First-principles data

crystal & symmetry & method & energy separation between the two highest valence bands [eV] \\
\hline
C$_2$H$_6$P$_2$S$_6$ & P2$_1$/c & r2SCAN+rVV10 & 0.05 \\
jeppeite (K$_2$O$_{13}$Ti$_6$) & - & DFT (r2SCAN) & 0.00 \\
F$_3$InZn & Pm$\bar{3}$m & DFT (r2SCAN) & 1.95 \\
BF$_4$Tl & Pnma & DFT (r2SCAN) & 0.00 \\